Computed values

crystal & system & method & remark & result \\
\hline
reaction Al(hfac)Cl2* → Al(hfac)Cl* + Cl* on Al/Cu-terminated θ-CuAl2(101) & hfac: hexafluoroacetylacetonate & harmonic transition-state theory on optB88-vdW//rev-vdW-DF2 & the same calculation in rev-vdW-DF2 missed its lab check on barriers; an earlier saddle may be higher & log10 of the reverse rate constant in s⁻¹ at 300 °C, per site at unit coverages 5.9; common logarithm of the reaction probability per molecule striking the surface from the gas at 300 °C 0.0 \\
thermal ALD of TiSi2 on Si/Ti-terminated C54-TiSi2(131) (axes a < b < c) from Ti(N(CH3)2)2Cl2, then SiH2I2 & doses: 10 Pa for 2 s then 100 Pa for 10 s, with 5 s purges & a mean-field microkinetic model on r²SCAN+rVV10//rev-vdW-DF2 (worse than guessing on published processes) & this model missed its lab check; growth from the precursor alone may be false; the model has no sink for the precursor's carbon, so any that stays limits growth; some by-products' volatility is assumed; saturation is unsure, as dense layers rebuild the surface; no growth of TiSi2, with solid C favoured; that may be false, as this functional puts deposition too far uphill; not yet steady & net number of Si atoms deposited per unit area per cycle at 400 °C 0.10 atoms/nm²; net number of Ti atoms deposited per unit area per cycle at 400 °C 0.052 atoms/nm² \\
OH-covered monoclinic HfO₂(1̄11) (2.3 terminal OH nm⁻², 2.3 bridging OH nm⁻²) & band of the antisymmetric Hf-O stretch of O bonded to three Hf and Mo (mixed with the antisymmetric Mo-F stretch of F bonded to Hf and Mo; the lower in wavenumber of 2 such; one mode per cell) at the reacting site after the step O-H* + MoF6 → O-MoF5* + HF, 1.3 nm² cell & DFT-PBEsol & such values missed their lab check in r2SCAN+rVV10; other bonds also changed, which the equation doesn't show; the product may have lower forms; less sure, as it couples to atoms that were held & harmonic frequency 407 cm⁻¹ \\
Se_S–V_S complex with both defects in the same S plane of free-standing monolayer 2H-WS₂ & - & r²SCAN+rVV10 & a lower bound, as the guest's own compounds aren't counted; not checked against measurements & neutral-state formation energy at W-rich chemical potentials, with solid selenium as the Se source 0.99 eV; neutral-state formation energy at S-rich chemical potentials, with solid selenium as the Se source 3.54 eV \\